DFT results

Ga7OsTa8F48 [P1] by r2SCAN meta-GGA -> energy of formation -2.97 eV per atom
Sr3Zr4V(AsO4)8 [C2, no. 5] by r²SCANh -> computed band gap 2.54 eV
ordered Hg0.5Cd0.5Te0.5S0.5 [Pna21, no. 33] by HSE06 hybrid DFT -> computed band gap 1.07 eV
Tb5HgSe4 [I4/m] by r²SCAN+rVV10 -> energy of formation -1.80 eV per atom
hexagonal TiB2 (0001) by r2SCAN meta-GGA -> surface energy 4.42 J/m²
Mn3WSe6 [R3, no. 146] by r2SCAN meta-GGA -> density 6.33 g/cm³, energy above competing phases 162 meV/atom, cohesive energy 3.88 eV/atom, states at Fermi level 0.06 per eV per atom
Nd2PdO4 [I4/mmm, no. 139] by r2SCAN meta-GGA -> volume 14.2 Å³ per atom
C14 TbOs2 (10-12) by the study of adsorption in BEEF-vdW (on RPBE's structures) -> spread of the adsorption energy of O over BEEF-vdW's ensemble 0.19 eV, spread of the adsorption energy of N over BEEF-vdW's ensemble 0.28 eV, spread of the adsorption energy of N less that of O over BEEF-vdW's ensemble 0.38 eV
Ca2PbN2 [P42/mbc] by r2SCAN meta-GGA -> net moment 0.00 μB per atom
Ba2Pd3In5 [Ibam, no. 72] by r2SCAN meta-GGA -> net moment 0.00 μB per atom
RhCd2 [P4/mmm, no. 123] by r²SCAN+rVV10 -> bulk modulus 105 GPa
Zn16Ga7BO16N8 [Pm, no. 6] by B3LYP -> energy of formation -1.26 eV per atom
RbInTe [Cmcm, no. 63], point defect V_In^{×}, In-rich by r²SCAN+rVV10 -> defect formation energy 1.51 eV
Ba7CuRu16O48 [Cm, no. 8] by r2SCAN meta-GGA -> bulk modulus 86 GPa
Zn5TeSe4 [I-4] by DFT-LDA -> energy of formation -0.60 eV per atom
molybdite (MoO3), point defect F_i by the study of a defect in HSE06 (with r²SCAN+rVV10's lattice and size correction) -> defect's donor level by HSE06, below the conduction-band bottom 2.22 eV, defect's acceptor level by HSE06, above the valence-band top 1.33 eV, defect's deepest level by HSE06, from the nearer band edge 1.33 eV